DFT results

GAM run on trigonal CsHgTlCl6 in P312, trigonal finished: theoretical smallest direct gap = 2.345 eV
HSE06 run on monoclinic Rb2CaSn2Se4 in C2/m, monoclinic finished: theoretical smallest direct gap = 1.276 eV
LDA run on hexagonal ZnWN2 in P6_3/mmc, hexagonal finished: theoretical smallest direct gap = 1.590 eV
HSE06 run on monoclinic Ga2Si2O7 in P2_1/c, monoclinic, (010) facet, 9.4 Å film finished: theoretical smallest direct gap = 4.564 eV
HSE06 run on monoclinic K2CaBr4 in C2/m, monoclinic finished: theoretical smallest direct gap = 5.395 eV
HISS run on monoclinic Sn2PtS5Se in Cm, monoclinic, free-standing 2D crystal, 1 layer finished: theoretical smallest direct gap = 3.014 eV
HSE06 run on orthorhombic K2TlPO4 in Imm2, orthorhombic, (100) facet, 5.7 Å film finished: theoretical smallest direct gap = 3.944 eV
HISS+SOC run on orthorhombic HgZn2Te3 in Imm2, orthorhombic, (010) facet, 13.2 Å film finished: theoretical smallest direct gap = 1.873 eV
HSE06+D3 run on triclinic Re2SeTe3 in P-1, triclinic, free-standing 2D crystal, 2 layers finished: theoretical smallest direct gap = 1.649 eV
r²SCAN run on Ca4GeS5, (100)-oriented slab, about 9 Å thick (on the ordered crystal's own axes), with Cd for the outermost Ca finished: theoretical smallest direct gap = 2.187 eV
HSE06 run on orthorhombic WTiO4 in P2_12_12, orthorhombic, (100) facet, 4.6 Å film finished: theoretical smallest direct gap = 1.513 eV
HSE06 run on orthorhombic BaLaNO in Pca2_1, orthorhombic, (100) facet, 3.7 Å film finished: theoretical smallest direct gap = 1.298 eV